DFT results

interstitial C near the interface of SiO2 on the polar faces of 4H-SiC (model 3), 1.5 Å into the 4H-SiC from interface 1, the Si face, (0001), of 4H-SiC against SiO2, bonded to 2 C + 1 Si at charge +2, bonded to 1 C + 3 Si at charge -2 by HSE06 (remark: one site in one model; the defect moves or rebonds away from this site; its depth differs with its charge; this method missed its lab check) → A$_{iso}$(C-13) at the site of maximum spin density, q = +1 242.6 MHz